Computed values

* a-InGaZnO₄ (cooling rate 3 K/ps), O atom (bonded to 1 Ga and 3 Zn at 1.85 to 2.12 Å), melt-quench model no. 7, without defects: LAK on r2SCAN geometries (remark: such values missed their lab check; a learned potential made the glass) quadrupole coupling C_Q of ¹⁷O 1.37 MHz
* amorphous In-Ga-Zn-O (In:Ga:Zn = 1:1:4), O atom (neighbours Zn at 1.94 Å (which has 4 O), Zn at 2.07 Å (4 O), Zn at 2.10 Å (4 O), In at 2.18 Å (4 O); 1.91 Å from the defect) at an O vacancy holding one H (charge -1; as H on metal; the missing O was bonded to 4 Zn; nearest metals Zn at 1.9 Å, Zn at 2.1 Å, Zn at 2.1 Å, Zn at 2.8 Å and Zn at 3.0 Å): r2SCAN meta-GGA (remark: such values missed their lab check; a learned potential made the glass; it may ionize in a larger cell; metals trap two of the electrons, and in HSE06 such forms are almost never as stable as charge +1; the sign means little, as η is near 1) quadrupole coupling C_Q of ¹⁷O -3.15 MHz, field-gradient asymmetry η 0.96
* amorphous In-Ga-Zn-O (In:Ga:Zn = 3:1:2), O atom (bonded to 1 In, 1 Ga and 2 Zn; 3.51 Å from the defect) at interstitial H (charge +1; as a hydroxyl; nearest metals Zn at 2.3 Å, Zn at 2.4 Å, In at 2.6 Å, In at 2.6 Å and In at 2.8 Å): r2SCAN meta-GGA (remark: such values missed their lab check; a learned potential made the glass) quadrupole coupling C_Q of ¹⁷O -2.41 MHz, field-gradient asymmetry η 0.53
* amorphous In-Ga-Zn-O (In:Ga:Zn = 2:1:1), O atom (bonded to 4 In at 2.10 to 2.41 Å), melt-quench model no. 5, without defects: r2SCAN with semicore states (remark: such values missed their lab check; a learned potential made the glass) quadrupole coupling C_Q of ¹⁷O 1.76 MHz
* amorphous In-Ga-Zn-O (In:Ga:Zn = 5:1:6), O atom (bonded to 2 In and 2 Zn; 3.57 Å from the defect) at interstitial H (charge -1; as H on metal; nearest metals Ga at 1.6 Å, Ga at 2.4 Å, Zn at 2.4 Å, Zn at 2.9 Å and In at 3.2 Å): LAK on r2SCAN geometries (remark: such values missed their lab check; a learned potential made the glass; usually not the lowest form at this charge) quadrupole coupling C_Q of ¹⁷O -2.85 MHz
* amorphous In-Zn oxide (In:Zn = 1:3), O atom (bonded to 4 In; 3.14 Å from the defect) at an O vacancy (charge 0; the missing O was bonded to 2 In and 2 Zn; nearest metals Zn at 1.6 Å, Zn at 1.8 Å, In at 1.9 Å, In at 2.8 Å and Zn at 2.9 Å): HSE06 on r2SCAN geometries (remark: such values missed their lab check; a learned potential made the glass) quadrupole coupling C_Q of ¹⁷O -1.92 MHz
* amorphous In-Ga-Zn-O (In:Ga:Zn = 1:2:1), O atom (bonded to 2 Ga and 1 Zn; 2.76 Å from the defect) at interstitial H (charge +1; as a hydroxyl; nearest metals Ga at 2.4 Å, Zn at 2.7 Å, In at 2.7 Å, Ga at 2.8 Å and In at 3.0 Å): r2SCAN meta-GGA (remark: such values missed their lab check; a learned potential made the glass) quadrupole coupling C_Q of ¹⁷O 5.91 MHz, field-gradient asymmetry η 0.73
* amorphous In-Ga-Zn-O (In:Ga:Zn = 4:2:3), O atom (of a hydroxyl; neighbours Ga at 1.96 Å (which has 3 O), Zn at 1.99 Å (4 O), In at 2.30 Å (5 O); H at 1.035 Å; 1.04 Å from the defect) at an O vacancy holding two H (charge +2; as one H on metal and a hydroxyl; the missing O was bonded to 2 In and 2 Ga; nearest metals Ga at 1.8 Å, Ga at 2.2 Å, In at 2.4 Å, In at 2.5 Å and Zn at 3.5 Å): r2SCAN meta-GGA (remark: such values missed their lab check; a learned potential made the glass) quadrupole coupling C_Q of ¹⁷O -2.47 MHz, field-gradient asymmetry η 0.27
* amorphous In-Ga-Zn-O (In:Ga:Zn = 1:1:2), O atom (neighbours Zn at 1.83 Å (which has 3 O), Ga at 1.85 Å (4 O), Zn at 1.95 Å (5 O); 3.5 Å from the defect) at an O vacancy holding one H (charge +1; as H on metal; the missing O was bonded to 1 Ga and 2 Zn; nearest metals Ga at 1.8 Å, Zn at 2.0 Å, Zn at 2.5 Å, Zn at 3.5 Å and Zn at 3.7 Å): LAK on r2SCAN geometries (remark: such values missed their lab check; a learned potential made the glass) quadrupole coupling C_Q of ¹⁷O 4.28 MHz, field-gradient asymmetry η 0.58